DFT results

## scandium indium aluminum nitride (ScIn₃Al₂N₆) (Cm, #8)
DFT (PBEsol) results
calculated E_gap: 1.13 eV